DFT results

Crystal, Symmetry, System, Functional, Remark, Result
Y adatom on a freestanding 2H-MoS2 monolayer, -, -, hybrid DFT (HSE06), "the same atoms are lower as another defect; such sites, shapes and spins missed their lab check", Bader charge of the Y atom in charge state +1 1.77 e; total magnetic moment (spin only) in charge state 0 1 μ_B; nearest-neighbour Y–S distance in charge state 0 2.42 Å; Δz of Y above the outermost atomic plane (q = 0) 1.44 Å; Bader charge of the Y atom in charge state 0 1.73 e; total magnetic moment (spin only) in charge state -1 0.0 μ_B
3C-SiC, "F-43m, no. 216", substitutional yttrium on the silicon site (Y_Si), DFT (r2SCAN), -, Bader charge of the Y atom in charge state 0 1.80 e; Bader charge of the Y atom in charge state -1 1.78 e
HfZrO4, "P-1, no. 2", "substitutional yttrium on the zirconium site (Y_Zr), chemically ordered alloy", DFT (r2SCAN), -, Bader charge of the Y atom in charge state +1 2.23 e; Bader charge of the Y atom in charge state -1 2.23 e
bixbyite In2O3, -, "substitutional yttrium on the indium site (Y_In), 24d site, 6-fold O coordination, mean distance 2.19 Å", DFT (r2SCAN), this charge state isn't settled, Bader charge of the Y atom in charge state +2 2.21 e
Al7BN8, "Cm, no. 8", "substitutional yttrium on the aluminum site (Y_Al), ordered-alloy cell, site 4b, N coordination number 4, mean interatomic distance to these N atoms 1.90 Å", DFT (r2SCAN), -, Bader charge of the Y atom in charge state +3 2.03 e; Bader charge of the Y atom in charge state +2 2.04 e; Bader charge of the Y atom in charge state 0 1.97 e; Bader charge of the Y atom in charge state -1 1.79 e; Bader charge of the Y atom in charge state -2 1.83 e
2H-MoSe2, P63/mmc, Y on Mo's site, r2SCAN+rVV10, -, Bader charge of the Y atom in charge state -2 1.67 e; Bader charge of the Y atom in charge state -3 1.65 e
HfSiO4, I41/amd, Y on Hf's site, DFT (r2SCAN), -, Bader charge of the Y atom in charge state -1 2.30 e
anatase TiO2, I41/amd, Y on Ti's site, DFT (r2SCAN), -, Bader charge of the Y atom in charge state -1 2.22 e
H-covered AlN(0001)-2×2 with N adatoms, -, "neutral Y atom on Al's site, 1.00 nm² cell", r2SCAN+rVV10, charges from the smooth valence density, Bader charge of the Y atom (in the top atomic layer (a covered site)) 1.98 e; Bader charge of the Y atom (in the top atomic layer (a site that bears an adatom)) 2.08 e; Bader charge of the Y atom (in the third atomic layer) 2.01 e; Bader charge of the Y atom (in the fifth atomic layer) 1.96 e